{"compound": "NbFeP", "space_group": "Pnma", "system": "(010) surface, 3.6 Å film", "method": "DFT (PBEsol)", "⟨dNN⟩ [Å]": 2.326, "slab thickness d between the centres of the outermost atoms [Å]": 2.357, "closest atom–atom distance [Å]": 2.294}
{"compound": "Au3Cu", "space_group": "R-3m", "system": "(11-20) surface, 8.5 Å film", "method": "HSEsol", "WF [eV]": 4.9}
{"compound": "SrLa2SnO6", "space_group": "R-3, no. 148", "method": "HSE06 hybrid DFT", "calculated widest band gap in the vicinity of the Fermi level [eV]": 5.346, "calculated highest occupied to lowest unoccupied eigenvalue gap [eV]": 5.346}
{"compound": "Mn2Fe3Pd3Ni2(110) slab", "space_group": "P4mm, no. 99", "system": "7.6 Å thick", "method": "DFT (PBEsol)", "remark": "not the ground state", "net magnetization [Bohr magnetons per atom]": 1.9}
{"compound": "Hf2S", "space_group": "P63/mmc", "system": "Ir substituting for Hf, 1 in 16", "method": "r2SCAN meta-GGA", "unit-cell edge length a [Å]": 3.373, "length of lattice vector c [Å]": 11.78, "mean dopant–neighbour distance over the 3 closest atoms [Å]": 2.564, "atomic volume change ΔΩ/Ω0 [%]": -0.190}
{"compound": "TaNbGe4(110) slab", "space_group": "C2/m, no. 12", "system": "9.4 Å thick", "method": "PET-OMat-S (machine-learned potential)", "surface energy [J m⁻²]": 1.4}
{"compound": "Mo2SSeTe2", "space_group": "Cm", "system": "sheet, 1 layer", "method": "DFT-LDA", "calculated VBM–CBM gap [eV]": 1.3}
{"compound": "KRhF6", "space_group": "R-3m", "system": "(11-20) surface, 7.5 Å film", "method": "r2SCAN meta-GGA", "E_vac − E_CBM [eV]": 8.0}
{"compound": "Nb6O", "space_group": "C2/m, no. 12", "method": "r2SCAN meta-GGA", "unit-cell edge length a [Å]": 4.896, "b-axis lattice constant [Å]": 9.678, "length of lattice vector c [Å]": 4.885}
{"compound": "TiHfCN(110) slab", "space_group": "P4/mmm, no. 123", "system": "6.6 Å thick", "method": "optB88-vdW", "remark": "doubtful: it includes the strain energy of another functional's geometry", "surface energy [J m⁻²]": 1.8}
{"compound": "fergusonite yttrium niobate", "space_group": "C2/c, no. 15", "system": "Bi atom occupying an Y lattice site (Bi_Y), site fraction 1/4", "method": "GW (G0W0 from r²SCAN)", "calculated widest band gap in the vicinity of the Fermi level [eV]": 4.612, "calculated highest occupied to lowest unoccupied eigenvalue gap [eV]": 4.612, "experiment": "undoped YNbO4 (C2/c): optical gap 4.3 eV (luminescence excitation spectrum)"}
{"compound": "NaSnF2Br(001) slab", "space_group": "P2_1/m, no. 11", "system": "7.7 Å thick", "method": "HSE06 hybrid DFT", "remark": "doubtful: it includes the strain energy of another functional's geometry", "surface energy [J m⁻²]": 0.2}
{"compound": "MnFe6Ga", "space_group": "P-6m2", "method": "WC", "remark": "doubtful", "net magnetization [Bohr magnetons per atom]": 0.7}
{"compound": "BaNi2Ge(10-10) slab", "space_group": "P6_3/mmc, no. 194", "system": "7.1 Å thick", "method": "r2SCAN meta-GGA", "surface energy [J m⁻²]": 1.3}
{"compound": "Mg3ZnO4", "space_group": "Cm", "system": "(010) surface, 6.6 Å film", "method": "HISS", "ionization energy [eV]": 7.1}
{"compound": "ScPt2Zn", "space_group": "P63/mmc", "method": "r²SCAN+SOC", "density of electronic states g(E) within roughly 0.4 eV on either side of the Fermi level [states/eV per atom]": 0.407}
{"compound": "Sc3Ni4Ge4", "space_group": "Immm, no. 71", "system": "neutral Sc vacancy defect (Vac_Sc) (6-fold site), 33 atoms per supercell, pure elements as reference", "method": "HSE06 hybrid DFT", "remark": "doubtful: it includes the strain energy of another functional's geometry", "defect formation enthalpy ΔHf [eV]": 3.4}
{"compound": "Sb4STe5", "space_group": "Pm, no. 6", "method": "HSE06+D3(BJ)", "calculated widest band gap in the vicinity of the Fermi level [eV]": 0.691, "calculated highest occupied to lowest unoccupied eigenvalue gap [eV]": 0.691}
{"compound": "Ba2Mg4GaSn3", "space_group": "P-4m2", "method": "HSE06 hybrid DFT", "density of electronic states g(E) within roughly 0.4 eV on either side of the Fermi level [states/eV per atom]": 0.309}
{"compound": "HfPtAl", "space_group": "P-62m, no. 189", "system": "Ag atom occupying a Pt lattice site (Ag_Pt) (next to 3 Al and 6 Hf), site fraction 1/9", "method": "r2SCAN meta-GGA", "remark": "doubtful: it includes the strain energy of another functional's geometry", "substitution energy E_sub [eV]": 2.6}
{"compound": "ZrTiMo2C4", "space_group": "C2/m, no. 12", "method": "r2SCAN meta-GGA", "density of electronic states g(E) within roughly 0.2 eV on either side of the Fermi level [states/eV per atom]": 0.316}
{"compound": "Ga6NP3As2", "space_group": "Pm, no. 6", "system": "neutral P self-interstitial (P_i), 24-atom simulation cell", "method": "r2SCAN meta-GGA", "calculated highest occupied to lowest unoccupied eigenvalue gap [eV]": 0.000}
{"compound": "CoGa2Al6", "space_group": "P-62m", "system": "(10-10) surface, 11.8 Å film", "method": "r2SCAN meta-GGA", "WF [eV]": 4.3}
{"compound": "Hf3Zr3CN3", "space_group": "P1, no. 1", "method": "r2SCAN meta-GGA", "density of electronic states g(E) within roughly 0.4 eV on either side of the Fermi level [states/eV per atom]": 0.502}